First-principles data

r2SCAN+rVV10 gives the reaction [C5H9O2]* + HfCp(NMe2)3 → NMe2* + [C5H9O2]Hf(C5H5)(NMe2)2 (HfCp(NMe2)3 = (cyclopentadienyl)tris(dimethylamido)hafnium) at a full inhibitor layer of pivalic acid (bound by tBuCOOH + OH* → C5H9O2* + H2O; 2.8 per nm²) on amorphous SiO2 with 4.1 OH per nm² (1.45 nm² cell) (remark: a spectator ligand has slipped on or left its metal; one patch of a glass that a learned potential made; the slab has a lower form) a d_TS(Hf–O), reacting atoms of 2.34 Å, a d_TS(N–Si), reacting atoms of 1.84 Å, a d_TS(Hf–N), reacting atoms of 2.39 Å and a d_TS(O–Si), reacting atoms of 2.34 Å. r2SCAN+rVV10 predicts that the reaction [C5H7O2]* + HfCl4 → Cl* + [C5H7O2]HfCl3* at a full inhibitor layer of acetylacetone (enol) (bound by Hacac → C5H7O2* + ½ H2; 2.7 per nm²) on pristine W(110) (1.48 nm² surface unit cell) (remark: an unconfirmed saddle) has a d_TS(Hf–O), reacting atoms of 3.33 Å, a d_TS(Hf–Cl), reacting atoms of 2.39 Å and a d_TS(Cl–W), reacting atoms of 2.74 Å. r2SCAN+rVV10 predicts that the reaction [C2H3O2]* + HfI4 → I* + [C2H3O2]HfI3 at a full inhibitor layer of acetic acid (bound by AcOH + NH2* → C2H3O2* + NH3; 4.3 per nm²), less one molecule per cell, on amorphous Si3N4 with 4.3 NH2 and 4.3 NH per 100 Å² of surface (1.16 nm² surface unit cell) (remark: one patch of a glass that a learned potential made; the slab has a lower form) has a d_TS(Hf–O), reacting atoms of 2.40 Å, a d_TS(I–Si), reacting atoms of 3.08 Å, a d_TS(Hf–I), reacting atoms of 2.86 Å and a d_TS(O–Si), reacting atoms of 2.25 Å. r2SCAN+rVV10 gives the reaction [C4H7O]* + HfCp(NMe2)3 → NMe2* + [C4H7O]Hf(C5H5)(NMe2)2* (HfCp(NMe2)3 = (cyclopentadienyl)tris(dimethylamido)hafnium) at a full inhibitor layer of butanal (bound by butanal → C4H7O* + ½ H2; 3.8 per nm²) on pristine Ru(0001) (1.57 nm² surface unit cell) (remark: an unconfirmed saddle) a d_TS(Hf–O), reacting atoms of 2.86 Å, a d_TS(Hf–N), reacting atoms of 2.43 Å and a d_TS(N–Ru), reacting atoms of 2.47 Å.